Computed values

MoPd12 (Im-3) / r2SCAN meta-GGA / density 11.32 g/cc / energy relative to competing phases 78 meV atom⁻¹ / atomization energy per atom 4.20 eV/atom / DOS at E_F 0.86 per eV per atom
NiP (#61) / r2SCAN meta-GGA / density 5.96 g/cc / atomization energy per atom 4.49 eV/atom / DOS at E_F 0.293 per eV per atom
SrMo(PO4)2 (C2/m) / r²SCAN+U / density 3.89 g/cc / energy relative to competing phases -11 meV atom⁻¹
EuCu4P3 (P4/mmm) / r²SCAN+rVV10 / density 7.04 g/cc / energy relative to competing phases -10 meV atom⁻¹ / atomization energy per atom 4.24 eV/atom / DOS at E_F 0.30 per eV per atom